First-principles data

We ran r2SCAN on triclinic InZnMg2LiO5 (P1) and found that its mass per unit volume is 4.29 g/cc, its energy relative to competing phases is 82 meV per atom and its energy of cohesion is 4.52 eV per atom.
As measured, Mo2N (phase not stated) has a density of 9.46 g/cm³. We ran r2SCAN on hexagonal dimolybdenum nitride (P63/mmc) and found that its mass per unit volume is 9.48 g/cc, its energy relative to competing phases is 19 meV per atom, its energy of cohesion is 5.69 eV per atom and its DOS(E_F) is 0.80 per eV per atom.
We ran r2SCAN on tetragonal Ti4HfN5 (I4/m) and found that its mass per unit volume is 7.33 g/cc, its energy relative to competing phases is 25 meV per atom, its energy of cohesion is 6.82 eV per atom and its DOS(E_F) is 0.43 per eV per atom.
When Co2FeSi (Fm-3m) is calculated with r2SCAN, the mass per unit volume is 7.63 g/cc, the energy relative to competing phases is -43 meV per atom, the energy of cohesion is 5.11 eV per atom and the DOS(E_F) is 0.17 per eV per atom.
When trigonal Mg6Ca15Sb4As2S12 (P3) is calculated with r2SCAN+rVV10, the mass per unit volume is 2.99 g/cc, the energy relative to competing phases is 133 meV per atom and the energy of cohesion is 4.29 eV per atom.
When monoclinic RhAlLa2O6 (P21/c) is calculated with r2SCAN, the mass per unit volume is 7.15 g/cc and the energy of cohesion is 6.38 eV per atom.
We ran r2SCAN+rVV10 on tetragonal K3SbH2 (P4mm) and found that its mass per unit volume is 2.53 g/cc and its energy of cohesion is 2.13 eV per atom.
We ran r2SCAN+rVV10 on orthorhombic AlIn5Ba6K6P12 (P21212) and found that its mass per unit volume is 3.72 g/cc, its energy relative to competing phases is 36 meV per atom and its energy of cohesion is 3.43 eV per atom.